Calculated properties

When a vacuum-separated ZrO2 (100) slab containing 8 cation planes and constructed from the cubic structure (space group Fm-3m) (bare, held to its symmetry) is calculated with r2SCAN+rVV10 (remark: not checked against measurements), the parent-crystal ΔE vs. bulk monoclinic (P21/c) is 138.1 meV per cation.

We ran r2SCAN on r2SCAN+rVV10 geometries on a vacuum-separated HfO2 (111) slab containing 5 cation planes and constructed from the cubic structure (space group Fm-3m) (bare, held to its symmetry) (remark: not checked against measurements) and found that its parent-crystal ΔE vs. bulk monoclinic (P21/c) is 233.2 meV per cation.

We ran one-shot HSE06 on r2SCAN+rVV10 orbitals and geometries on an isolated slab with 5 metal-atom layers built from bulk P42/nmc Hf0.5Zr0.5O2 in the (101) orientation (indexed on a 3.6 × 3.6 × 5.2 Å cell, Hf and Zr in alternate planes, with 1 NH3 taken up on each face per 45 Å² cell) (remark: not checked against measurements) and found that its parent-crystal ΔE vs. bulk monoclinic (P21/c) is 125.9 meV per cation.